First-principles data

Y2ScInN4 (I-4m2), (100) surface, 12.0 Å film by PBE0+D3(BJ) => ionization potential 4.52 eV
ordered SnS$_{1.5}$Se$_{0.5}$ (Pmc2$_1$), ultrathin sheet, 2 layers thick by PBE+D3(BJ) => mean distance to the nearest neighbour 2.606 Å, height between the outermost atoms 9.062 Å, mean spacing of the layers 5.946 Å
SeS (C2) by MACE-MPA-0+D3(BJ) (machine-learned potential) (remark: doubtful: it relaxed to a cell whose proportions differ from the given one's by over 8%) => formation energy 0.01 eV/atom
ZrSnS4 (P2/m), sheet, 2 layers by HSE06 => calculated smallest direct gap 1.789 eV
(100)-oriented IrCoNiSi$_6$ surface (I4mm), 5.8-Å-thick slab by r²SCAN (remark: doubtful: it includes the strain energy of another functional's geometry) => surface energy 1.61 J/m2
ordered Ge$_{0.4}$Si$_{0.6}$ (C2/m) by LDA => calculated widest gap near the Fermi level 0.424 eV, calculated gap between filled and empty levels 0.424 eV
ordered W$_{0.5}$Mo$_{0.5}$S$_2$ (Pm), ultrathin sheet, layer number N = 1 by optB88-vdW => electron affinity 4.35 eV
CuPt-ordered In$_{0.5}$Ga$_{0.5}$As, $\mathrm{v_{As}}^{0}$ (next to 3 Ga and 1 In), 28-atom cell, chemical potentials of the pure elements by PBEsol+D3(BJ) (remark: doubtful: it includes the strain energy of another functional's geometry) => formation energy 3.10 eV
CaMg2Sb2 (P-3m1), (0001) surface, 7.6 Å film by GGA-PBE => surface energy 0.51 J/m2
AgTaS$_3$ (Cmcm), $\mathrm{v_{S}}^{0}$ (10-fold site), 30-atom simulation cell by GGA-PBE => mean outward shift of the defect site's first shell of neighbours -0.189 Å, largest shift of a host atom 1.372 Å
(100)-oriented TiNiGe$_2$ surface (Pmn2$_1$), 7.7-Å-thick slab by GGA-PBEsol => work function 4.36 eV
(010)-oriented CdSbS$_2$Br surface (C2/m), 7.8-Å-thick slab by GGA-PBEsol => mean distance to the nearest neighbour 2.543 Å, distance between the film's outermost nuclei 6.426 Å, shortest distance between two atoms 2.456 Å
LaYO3 (P21/m), (010) surface, 7.5 Å film by LDA => ionization potential 4.52 eV
chalcopyrite AgGaS2 (I-42d), (110) surface, 8.0 Å film by LDA => ionization potential 6.16 eV
Pb2CGe (R3m), (11-20) surface, 6.2 Å film by GGA-PBE => work function 3.44 eV
PtAg$_2$H$_2$ (C2/m) by SCAN => density of states within about 0.4 eV of the Fermi level 0.129 states/eV per atom